First-principles data

trigonal AlBP$_{2}$ [P3m1], ε_[11$\bar{2}$0] = +2%, uniaxial / PBEsol on HSE06 bands+SOC / spherically averaged electron mobility μ$_{n}$ (300 K) 840.9 cm2/V·s / electron mobility μ$_{e}$ in the loading direction at T = 300 K 1113 cm2/V·s / directionally averaged hole mobility at 300 K 425.1 cm2/V·s / longitudinal hole mobility μ$_{h}$ (along the stress, T = 300 K) 258.0 cm2/V·s / average hole mobility perpendicular to the stress at 300 K 508.7 cm2/V·s
wurtzite BeO [P6$_{3}$mc], ε_[1$\bar{1}$00] = +3.6%, uniaxial / PBEsol on HSE06 bands+SOC / spherically averaged electron mobility μ$_{n}$ (300 K) 438.1 cm2/V·s / electron mobility μ$_{e}$ in the loading direction at T = 300 K 459.2 cm2/V·s / average μ$_{e}$ perpendicular to the stress direction at T = 300 K 427.6 cm2/V·s
cinnabar (HgS) [P3221], +2% biaxial strain in the (0001) plane / PBEsol on HSE06 bands+SOC / spherically averaged electron mobility μ$_{n}$ (300 K) 42.19 cm2/V·s / electron mobility (strain-plane average, 300 K) 34.53 cm2/V·s / 300 K electron mobility, perpendicular to the plane of strain 57.50 cm2/V·s [experiment: unstrained HgS (cinnabar (trigonal), P3121): electron mobility 50 cm²/(V s)]
TlSe-type KInS$_{2}$ / PBEsol on HSE06 bands+SOC / spherically averaged electron mobility μ$_{n}$ (300 K) 104.4 cm2/V·s / basal-plane electron mobility at 300 K 86.52 cm2/V·s / c-axis electron mobility at 300 K 140.1 cm2/V·s
rhombohedral ordered Sc$_{0.5}$In$_{0.5}$N [R$\bar{3}$m], under 9 GPa pressure / PBEsol on HSE06 bands+SOC / spherically averaged electron mobility μ$_{n}$ (300 K) 135.8 cm2/V·s / basal-plane electron mobility at 300 K 135.4 cm2/V·s / c-axis electron mobility at 300 K 136.6 cm2/V·s / directionally averaged hole mobility at 300 K 205.9 cm2/V·s / hole mobility in the ab plane at 300 K 264.4 cm2/V·s / hole drift mobility μ$_{p}$ (∥ c, T = 300 K) 89.05 cm2/V·s
rhombohedral HfS$_{2}$ [R$\bar{3}$m], under 1.5 GPa pressure / PBEsol on HSE06 bands+SOC / spherically averaged electron mobility μ$_{n}$ (300 K) 63.88 cm2/V·s / basal-plane electron mobility at 300 K 72.44 cm2/V·s / c-axis electron mobility at 300 K 46.77 cm2/V·s
tetragonal ordered Ga$_{0.75}$Al$_{0.25}$N [I$\bar{4}$2m], ε_[001] = -1.5%, uniaxial / PBEsol on HSE06 bands+SOC / spherically averaged electron mobility μ$_{n}$ (300 K) 1210 cm2/V·s / electron mobility μ$_{e}$ in the loading direction at T = 300 K 1155 cm2/V·s / average μ$_{e}$ perpendicular to the stress direction at T = 300 K 1238 cm2/V·s [experiment: Ga0.75Al0.25N (alloy, amorphous): electron mobility 63.1 cm²/(V s) (film, 4.6e+10 carriers per cm³, Hall mobility, undoped, pulsed laser deposited)]
rhombohedral BSe [R$\bar{3}$m] / PBEsol on HSE06 bands+SOC / spherically averaged electron mobility μ$_{n}$ (300 K) 463.3 cm2/V·s / basal-plane electron mobility at 300 K 505.5 cm2/V·s / c-axis electron mobility at 300 K 379.0 cm2/V·s / hole mobility in the ab plane at 300 K 191.8 cm2/V·s
trigonal ordered MgSe$_{0.5}$Te$_{0.5}$ [P3m1], (0001)-plane biaxial strain: -1.5% / PBEsol on HSE06 bands+SOC / spherically averaged electron mobility μ$_{n}$ (300 K) 313.2 cm2/V·s / electron mobility (strain-plane average, 300 K) 306.4 cm2/V·s / 300 K electron mobility, perpendicular to the plane of strain 326.9 cm2/V·s / directionally averaged hole mobility at 300 K 38.64 cm2/V·s / hole mobility at 300 K averaged over directions in the strained plane 56.70 cm2/V·s / out-of-plane hole mobility at 300 K (normal to the strain plane) 2.516 cm2/V·s
rhombohedral ordered Sc$_{0.5}$Ga$_{0.5}$N [R$\bar{3}$m], ε_[11$\bar{2}$0] = +0.8%, uniaxial / PBEsol on HSE06 bands+SOC (remark: doubtful: the k-mesh, or the interpolation on it, may be too coarse) / spherically averaged electron mobility μ$_{n}$ (300 K) 247.9 cm2/V·s / electron mobility μ$_{e}$ in the loading direction at T = 300 K 234.4 cm2/V·s / average μ$_{e}$ perpendicular to the stress direction at T = 300 K 254.6 cm2/V·s / directionally averaged hole mobility at 300 K 103.7 cm2/V·s / longitudinal hole mobility μ$_{h}$ (along the stress, T = 300 K) 43.48 cm2/V·s / average hole mobility perpendicular to the stress at 300 K 133.9 cm2/V·s
cubic LiHfPtAl [F$\bar{4}$3m] / PBEsol on HSE06 bands+SOC / spherically averaged electron mobility μ$_{n}$ (300 K) 23.12 cm2/V·s / directionally averaged hole mobility at 300 K 45.29 cm2/V·s
B1 AlN / PBEsol on HSE06 bands+SOC / spherically averaged electron mobility μ$_{n}$ (300 K) 798.0 cm2/V·s / directionally averaged hole mobility at 300 K 70.82 cm2/V·s [experiment: AlN (P63mc): electron mobility 426 cm²/(V s), hole mobility 14 cm²/(V s) (298 K)]
half-Heusler ZrRhSb, (110)-plane biaxial strain: +0.5% / PBEsol on HSE06 bands+SOC / spherically averaged electron mobility μ$_{n}$ (300 K) 30.49 cm2/V·s / electron mobility (strain-plane average, 300 K) 30.96 cm2/V·s / 300 K electron mobility, perpendicular to the plane of strain 29.54 cm2/V·s / directionally averaged hole mobility at 300 K 175.2 cm2/V·s / hole mobility at 300 K averaged over directions in the strained plane 134.8 cm2/V·s / out-of-plane hole mobility at 300 K (normal to the strain plane) 255.8 cm2/V·s
trigonal RbAlAsH [P3m1] / PBEsol on HSE06 bands+SOC / spherically averaged electron mobility μ$_{n}$ (300 K) 258.0 cm2/V·s / basal-plane electron mobility at 300 K 344.3 cm2/V·s / c-axis electron mobility at 300 K 85.52 cm2/V·s / directionally averaged hole mobility at 300 K 37.63 cm2/V·s / hole mobility in the ab plane at 300 K 56.20 cm2/V·s / hole drift mobility μ$_{p}$ (∥ c, T = 300 K) 0.505 cm2/V·s
Ca4PSbO [I4mm] / PBEsol on HSE06 bands+SOC / spherically averaged electron mobility μ$_{n}$ (300 K) 113.0 cm2/V·s / basal-plane electron mobility at 300 K 141.0 cm2/V·s / c-axis electron mobility at 300 K 57.00 cm2/V·s / directionally averaged hole mobility at 300 K 63.79 cm2/V·s / hole mobility in the ab plane at 300 K 81.47 cm2/V·s / hole drift mobility μ$_{p}$ (∥ c, T = 300 K) 28.44 cm2/V·s
Zr2N2Se [P-3m1] / PBEsol on HSE06 bands+SOC / spherically averaged electron mobility μ$_{n}$ (300 K) 183.2 cm2/V·s / basal-plane electron mobility at 300 K 217.9 cm2/V·s / c-axis electron mobility at 300 K 113.8 cm2/V·s / directionally averaged hole mobility at 300 K 103.6 cm2/V·s / hole mobility in the ab plane at 300 K 128.5 cm2/V·s / hole drift mobility μ$_{p}$ (∥ c, T = 300 K) 53.74 cm2/V·s
B2NP [Pmc21] / PBEsol on HSE06 bands+SOC / spherically averaged electron mobility μ$_{n}$ (300 K) 698.5 cm2/V·s
orthorhombic CaZn$_{3}$O$_{4}$ [Amm2] / PBEsol on HSE06 bands+SOC / spherically averaged electron mobility μ$_{n}$ (300 K) 190.9 cm2/V·s
trigonal Sc$_{2}$InGaN$_{4}$ [P3m1], ε_[0001] = -0.8%, uniaxial / PBEsol on HSE06 bands+SOC / spherically averaged electron mobility μ$_{n}$ (300 K) 404.9 cm2/V·s / electron mobility μ$_{e}$ in the loading direction at T = 300 K 216.0 cm2/V·s / average μ$_{e}$ perpendicular to the stress direction at T = 300 K 499.4 cm2/V·s / directionally averaged hole mobility at 300 K 18.59 cm2/V·s / longitudinal hole mobility μ$_{h}$ (along the stress, T = 300 K) 0.058 cm2/V·s / average hole mobility perpendicular to the stress at 300 K 27.86 cm2/V·s
orthorhombic AlBN$_{2}$ [Pmn2$_{1}$] / PBEsol on HSE06 bands+SOC / spherically averaged electron mobility μ$_{n}$ (300 K) 173.6 cm2/V·s / electron mobility (strain-plane average, 300 K) 177.2 cm2/V·s / 300 K electron mobility, perpendicular to the plane of strain 166.4 cm2/V·s / directionally averaged hole mobility at 300 K 54.67 cm2/V·s / hole mobility at 300 K averaged over directions in the strained plane 25.00 cm2/V·s / out-of-plane hole mobility at 300 K (normal to the strain plane) 114.0 cm2/V·s
monoclinic Zn$_{2}$SnSiN$_{4}$ [Pm] / PBEsol on HSE06 bands+SOC / spherically averaged electron mobility μ$_{n}$ (300 K) 558.0 cm2/V·s
YScIn2N4 [P4mm], -1% uniaxial strain along [001] / PBEsol on HSE06 bands+SOC (remark: doubtful) / spherically averaged electron mobility μ$_{n}$ (300 K) 130.3 cm2/V·s / average μ$_{e}$ perpendicular to the stress direction at T = 300 K 195.5 cm2/V·s / longitudinal hole mobility μ$_{h}$ (along the stress, T = 300 K) 112.3 cm2/V·s
monoclinic AlB$_{3}$N$_{4}$ [Pm], ε_[001] = -1%, uniaxial / PBEsol on HSE06 bands+SOC / spherically averaged electron mobility μ$_{n}$ (300 K) 89.02 cm2/V·s / electron mobility μ$_{e}$ in the loading direction at T = 300 K 61.40 cm2/V·s / average μ$_{e}$ perpendicular to the stress direction at T = 300 K 102.8 cm2/V·s / directionally averaged hole mobility at 300 K 36.45 cm2/V·s / longitudinal hole mobility μ$_{h}$ (along the stress, T = 300 K) 51.99 cm2/V·s / average hole mobility perpendicular to the stress at 300 K 28.69 cm2/V·s
SnSiO4 [Cmmm] / PBEsol on HSE06 bands+SOC / spherically averaged electron mobility μ$_{n}$ (300 K) 321.9 cm2/V·s / electron mobility (strain-plane average, 300 K) 288.4 cm2/V·s / 300 K electron mobility, perpendicular to the plane of strain 388.7 cm2/V·s
BaHfN2 [I-42d] / PBEsol on HSE06 bands+SOC / spherically averaged electron mobility μ$_{n}$ (300 K) 99.75 cm2/V·s / basal-plane electron mobility at 300 K 101.8 cm2/V·s / c-axis electron mobility at 300 K 95.61 cm2/V·s
rhombohedral GaBP$_{2}$ [R3m], ε_[1$\bar{1}$00] = -1.5%, uniaxial / PBEsol on HSE06 bands+SOC / spherically averaged electron mobility μ$_{n}$ (300 K) 758.2 cm2/V·s / electron mobility μ$_{e}$ in the loading direction at T = 300 K 548.2 cm2/V·s / average μ$_{e}$ perpendicular to the stress direction at T = 300 K 863.2 cm2/V·s / directionally averaged hole mobility at 300 K 816.4 cm2/V·s / longitudinal hole mobility μ$_{h}$ (along the stress, T = 300 K) 1496 cm2/V·s
hexagonal YSeH [P6$_{3}$/mmc] / PBEsol on HSE06 bands+SOC / spherically averaged electron mobility μ$_{n}$ (300 K) 125.8 cm2/V·s / basal-plane electron mobility at 300 K 135.2 cm2/V·s / c-axis electron mobility at 300 K 107.0 cm2/V·s / directionally averaged hole mobility at 300 K 216.7 cm2/V·s / hole mobility in the ab plane at 300 K 291.6 cm2/V·s / hole drift mobility μ$_{p}$ (∥ c, T = 300 K) 67.09 cm2/V·s
KLiCdS2 [P3m1] / PBEsol on HSE06 bands+SOC / spherically averaged electron mobility μ$_{n}$ (300 K) 126.9 cm2/V·s / basal-plane electron mobility at 300 K 141.8 cm2/V·s / c-axis electron mobility at 300 K 97.12 cm2/V·s
BaGeP2 [I-42d] / PBEsol on HSE06 bands+SOC / spherically averaged electron mobility μ$_{n}$ (300 K) 131.3 cm2/V·s / basal-plane electron mobility at 300 K 144.3 cm2/V·s / directionally averaged hole mobility at 300 K 129.7 cm2/V·s / hole mobility in the ab plane at 300 K 113.0 cm2/V·s / hole drift mobility μ$_{p}$ (∥ c, T = 300 K) 163.3 cm2/V·s